Simulation summary

Formula, System, Method, Remark, Result
clean Si0.5Ge0.5(100) p(2x2) slab with tilted dimers, "one impact of a neutral 50 eV Ar atom, normally incident, aimed 0.68 Å from Ge at depth 4.4 Å and 1.25 Å from Si at depth 5.8 Å, substrate temperature 0 K, depths relative to the highest substrate atom, negative above it", r2SCAN molecular dynamics, "the slab is thin for this impact; one trajectory, not a mean", depth of the projectile (at 26.4 fs) 1.77 Å; depth of the projectile (at 31 fs) 2.42 Å; depth of the projectile (at 38.5 fs) 3.25 Å; depth of the projectile (at 75.8 fs) 2.79 Å; depth of the projectile (at 206.8 fs) 2.54 Å; depth of the projectile (at 332.8 fs) 4.68 Å
adsorbate-free buckled-dimer Si(100)-p(2×2) surface, "one impact of a neutral 35 eV Ar atom, 0° incidence, aimed 0.1 Å from the midpoint of the widest opening between the uppermost atoms, line of flight 2.00 Å from a Si atom lying 1.4 Å beneath the top and 0.10 Å from another Si atom lying 2.7 Å beneath the top, T_slab = 0 K, depths below the topmost host atom (negative above)", r2SCAN molecular dynamics, "the slab is thin for this impact; one trajectory, not a mean", depth of the projectile (at 31.1 fs) 1.43 Å; depth of the projectile (at 38.8 fs) 1.74 Å; depth of the projectile (at 201.2 fs) 3.36 Å; depth of the projectile (at 369.2 fs) 1.96 Å; depth of the projectile (at 528.2 fs) -0.25 Å; depth of the projectile (at 651.2 fs) -2.76 Å
bare Ru(0001), "one impact of a neutral 75 eV Ar atom, incident along the normal, on a line that passes 0.77 Å from Ru at the top and 1.30 Å from Ru 2.0 Å below the top, slab at 0 K, depths below the host's highest atom, negative above it", r2SCAN molecular dynamics, "one trajectory, not a mean", depth of the projectile (at 0.7 fs) -4.02 Å; depth of the projectile (at 4.1 fs) -3.37 Å; depth of the projectile (at 7.5 fs) -2.72 Å; depth of the projectile (at 10.9 fs) -2.07 Å; depth of the projectile (at 14.5 fs) -1.42 Å; depth of the projectile (at 17.7 fs) -0.93 Å
"hydroxylated monoclinic HfO2(-111), with 2.3 terminal OH and 2.3 bridging OH per nm², after adding 3.1 HF per nm²", "one impact of a neutral 25 eV Ar atom, incident along the normal, aimed at a point 0.1 Å from the highest Hf atom, on a line that passes 0.69 Å from F 0.3 Å above the top and 0.10 Å from Hf 1.6 Å below the top, slab at 0 K, depths below the host's highest atom, negative above it", r2SCAN molecular dynamics, "one trajectory, not a mean", depth of the projectile (at 1.2 fs) -3.51 Å; depth of the projectile (at 7.1 fs) -2.86 Å; depth of the projectile (at 13 fs) -2.22 Å; depth of the projectile (at 20.4 fs) -1.51 Å; depth of the projectile (at 29.8 fs) -0.93 Å; depth of the projectile (at 42 fs) -0.39 Å
"β-Si3N4(0001) (clean, reconstructed surface)", "one impact of a neutral 5 eV Cl atom, normally incident, aimed 1.78 Å from N at depth 0.8 Å and 0.46 Å from Si at depth 1.9 Å, substrate temperature 0 K, depths relative to the highest substrate atom, negative above it", r2SCAN molecular dynamics, "one trajectory, not a mean", depth of the projectile (at 80.2 fs) -0.39 Å; depth of the projectile (at 97.5 fs) -0.91 Å; depth of the projectile (at 115 fs) -1.33 Å; depth of the projectile (at 136.6 fs) -1.68 Å; depth of the projectile (at 189.9 fs) -1.84 Å; depth of the projectile (at 232 fs) -1.75 Å
clean W(110) dosed with 7.1 Cl atoms per nm², "one impact of a neutral 25 eV Ar atom, normal incidence aimed 1.48 Å from Cl and 0.57 Å from W, the first 1.9 Å above the top and the second at the top, slab at 0 K, host's highest atom as depth zero with negative values above it", r2SCAN molecular dynamics, "one trajectory, not a mean", depth of the projectile (at 1.2 fs) -5.26 Å; depth of the projectile (at 7.1 fs) -4.61 Å; depth of the projectile (at 13 fs) -3.96 Å; depth of the projectile (at 19.2 fs) -3.32 Å; depth of the projectile (at 26 fs) -2.68 Å; depth of the projectile (at 34.1 fs) -2.08 Å
"(2×1) O overlayer of 0.5 ML coverage on Mo(110), O in threefold hollows", "one impact of a neutral 25 eV Xe atom, normal incidence, aimed 0.1 Å from the highest Mo atom, on a line passing 1.77 Å from O 1.1 Å above the top and 1.78 Å from O 1.1 Å above the top, slab at 0 K, depth measured below the host's highest atom, negative above it", r2SCAN molecular dynamics, "one trajectory, not a mean", depth of the projectile (at 1.3 fs) -4.59 Å; depth of the projectile (at 11.6 fs) -3.97 Å; depth of the projectile (at 22.3 fs) -3.32 Å; depth of the projectile (at 33.3 fs) -2.67 Å; depth of the projectile (at 45.2 fs) -2.03 Å; depth of the projectile (at 51 fs) -1.80 Å
amorphous SiO2 with 4.1 Si-CH3 per nm², "one impact of a neutral 15 eV Ar atom, incidence along the normal, b = 1.28 Å to H at height 1.7 Å above the top and b = 1.40 Å to C at height 0.8 Å above the top, aimed 0.1 Å from the highest Si atom, slab at 0 K, depths referenced to the host's highest atom, positive below, negative above", r2SCAN molecular dynamics, "one trajectory, not a mean; a learned potential made the glass", depth of the projectile (at 1.3 fs) -4.41 Å; depth of the projectile (at 8.8 fs) -3.78 Å; depth of the projectile (at 16.3 fs) -3.14 Å; depth of the projectile (at 23.8 fs) -2.53 Å; depth of the projectile (at 32.8 fs) -1.87 Å; depth of the projectile (at 44.8 fs) -1.23 Å